| Compound | System | Functional | Result |
|---|---|---|---|
| wet-etch intermediate for aqueous oxidation of the Si-Si bond in SiH(SiH3)2-SiH3, a cluster representing silicon, by H2O2 | 6 further explicit waters, etchant at 1 mol/L, multistep oxidation; at this point: with the bond whole | ωB97M-V/SMD//B3LYP-D4 | Si-Si Wiberg bond order (bond to the leaving group) 0.93; intrinsic atomic orbital (IAO) charge on the Si center -0.04 e; IAO charge on the leaving Si 0.52 e |
| first transition state in the aqueous cleavage of the Si-Si bond of Si(OH)3-Si(SiH3)(GeH3)2 (a cluster model of SiGe) by water | 3 further explicit waters, in pure water, associative path; at this point: Si-O forms | ωB97M-V/SMD//B3LYP-D4 | Si-Si Wiberg bond order (bond to the leaving group) 0.87; intrinsic atomic orbital (IAO) charge on the Si center 1.56 e; IAO charge on the leaving Si -0.17 e; WBI(Si–O, forming) 0.21 |
| intermediate in the aqueous oxidation of the Si-Si bond of SiF3-Si(SiH3)(GeH3)2 (a cluster model of SiGe) by HO2⁻ | 3 further explicit waters, etchant at 1 mol/L, multistep oxidation; at this point: adduct | ωB97M-V/SMD//B3LYP-D4 | Si-Si Wiberg bond order (bond to the leaving group) 0.82; intrinsic atomic orbital (IAO) charge on the Si center 1.70 e; IAO charge on the leaving Si -0.19 e; Si-O Wiberg bond order (new bond) 0.55 |
| third transition state in the aqueous oxidation of the Si-Si bond of Si(OH)3-Si(SiH3)2GeH3 (a cluster model of SiGe) by peracetic acid | 3 further explicit waters, etchant at 1 mol/L, multistep oxidation; at this point: Si-O forms, Si-Si breaks, O-O breaks and H transfer | ωB97M-V/SMD//B3LYP-D4 | Si-Si Wiberg bond order (bond to the leaving group) 0.67; intrinsic atomic orbital (IAO) charge on the Si center 1.62 e; IAO charge on the leaving Si -0.18 e |
| second intermediate in the aqueous oxidation of the Si-Si bond of Si(OH)2-Si on an edge of a ten-atom cage cut from silicon and capped with H, as on a (100) face (a cluster model of silicon) by H2O2 with HCl | 3 further explicit waters, etchant at 1 mol/L, its parts already together, multistep oxidation; at this point: adduct | ωB97M-V/SMD//B3LYP-D4 | Si-Si Wiberg bond order (bond to the leaving group) 0.90; intrinsic atomic orbital (IAO) charge on the Si center 1.06 e; IAO charge on the leaving Si 0.00 e |
| the first transition state in the aqueous oxidation of the Si-Si bond of SiF3-SiF3 (a cluster model of silicon) by peracetic acid | 3 further explicit waters, etchant at 1 mol/L, multistep oxidation; at this point: Si-O forms | ωB97M-V/SMD//B3LYP-D4 | Si-Si Wiberg bond order (bond to the leaving group) 0.83; intrinsic atomic orbital (IAO) charge on the Si center 1.62 e; IAO charge on the leaving Si 1.62 e |
| transition state in the aqueous cleavage of the Si-Si bond of SiH2(SiH3)-SiH3 (a cluster model of silicon) by water | no further explicit waters, etchant at 1 mol/L, direct path with no adduct; at this point: Si-O forms, Si-Si breaks and H transfer | ωB97M-V/SMD//B3LYP-D4 | Si-Si Wiberg bond order (bond to the leaving group) 0.33; intrinsic atomic orbital (IAO) charge on the Si center 0.67 e; IAO charge on the leaving Si -0.13 e; WBI(Si–O, forming) 0.49 |
| the first transition state in the aqueous cleavage of the Si-Si bond of Si(OSiH3)(SiH3)2-SiH3 (a cluster model of silicon under its native oxide) by HF2⁻ | 3 further explicit waters, etchant at 1 mol/L, associative path; at this point: Si-F forms and 2 H transfers | ωB97M-V/SMD//B3LYP-D4 | Si-Si Wiberg bond order (bond to the leaving group) 0.96; intrinsic atomic orbital (IAO) charge on the Si center 0.47 e; IAO charge on the leaving Si 0.40 e; WBI(Si–F, forming) 0.07 |
| first transition state in the aqueous cleavage of the Si-Si bond of Si(OH)-Si at a corner of a ten-atom cage cut from silicon and capped with H, as on a (111) face (a cluster model of silicon) by NH2O⁻ | 3 further explicit waters, etchant at 1 mol/L, associative path; at this point: Si-O forms and H transfer | ωB97M-V/SMD//B3LYP-D4 | Si-Si Wiberg bond order (bond to the leaving group) 0.74; intrinsic atomic orbital (IAO) charge on the Si center 0.75 e; IAO charge on the leaving Si 0.03 e; WBI(Si–O, forming) 0.32 |
| the first intermediate in the aqueous cleavage of the Si-Si bond of SiH(SiH3)2-SiH3 (a cluster model of silicon) by F⁻ | 1 further explicit water, etchant at 1 mol/L, associative path; at this point: adduct | ωB97M-V/SMD//B3LYP-D4 | Si-Si Wiberg bond order (bond to the leaving group) 0.97; intrinsic atomic orbital (IAO) charge on the Si center 0.37 e; IAO charge on the leaving Si 0.34 e; Si-F Wiberg bond order (new bond) 0.28 |